First-principles data

crystalline TiWC2 on amorphous HfSiO4 with 7 O/nm² between them by r2SCAN with HSE06 band edges (remark: a learned potential made the glass; doubtful) -> Schottky barrier Φp 4.351 eV
a-HfSiO4/Lu interface by r2SCAN with HSE06 band edges (remark: a learned potential made the glass; doubtful) -> Schottky barrier Φp 5.03 eV
a-HfO2/Al3Ru interface by r2SCAN with HSE06 band edges (remark: a learned potential made the glass; doubtful) -> Schottky barrier Φp 4.503 eV
a-Ta0.8Si0.2O1.46N0.63–GaN interface by r2SCAN with hybrid band edges (remark: a learned potential made the glass) -> valence band offset (VBO, barrier for holes from the semiconductor into the insulator) -0.019 eV
amorphous Ho0.7Ti0.3O1.2N0.3 on GaN by r2SCAN with hybrid band edges (remark: a learned potential made the glass; 4f levels left out) -> valence band offset (VBO, barrier for holes from the semiconductor into the insulator) 0.167 eV
a-Be0.9Ga0.1O1.05–GaN interface by r2SCAN with hybrid band edges (remark: a learned potential made the glass) -> valence band offset (VBO, barrier for holes from the semiconductor into the insulator) 1.811 eV
amorphous Sc0.6Si0.4O1.7 on 4H-SiC by r2SCAN with hybrid band edges (remark: a learned potential made the glass) -> valence band offset (VBO, barrier for holes from the semiconductor into the insulator) 2.50 eV
a-Ta0.6Dy0.4O2.1–4H-SiC interface by r2SCAN with hybrid band edges (remark: a learned potential made the glass; 4f levels left out) -> valence band offset (VBO, barrier for holes from the semiconductor into the insulator) 2.558 eV
a-Tm0.9Hf0.1O1.55–4H-SiC interface by r2SCAN with hybrid band edges (remark: a learned potential made the glass; 4f levels left out) -> valence band offset (VBO, barrier for holes from the semiconductor into the insulator) 2.547 eV
a-HfO2/largely disordered ScV interface, with 2 O/nm² at the interface by r2SCAN with HSE06 band edges (remark: a learned potential made the glass; doubtful) -> Schottky barrier Φp 4.562 eV
a-HfO2/largely disordered Zn3Mo interface, with 7 O/nm² at the interface by r2SCAN with HSE06 band edges (remark: a learned potential made the glass; doubtful) -> Schottky barrier Φp 3.366 eV
a-Al2O3/Pb3Ir interface by r2SCAN with HSE06 band edges (remark: a learned potential made the glass; doubtful) -> Schottky barrier Φp 4.292 eV